Simulation summary

Within r2SCAN+U, Mn4O7F (space group P1) is found to have a magnetisation of 1.31 T and a spin polarisation at Fermi level of 100 %.

monoclinic Ba3U2PuO9 (space group Cm) was studied in r2SCAN+U, where its magnetisation equals 0.36 T.

Within r²SCAN, Fe4Ir2GaSi (space group P-4m2) is found to have a magnetisation of 1.26 T and a spin polarisation at Fermi level of -27 %.

Within r²SCAN, orthorhombic HfNiRhPt (space group Pmmm) is found to have a magnetisation of 0.13 T and a spin polarisation at Fermi level of -64 %.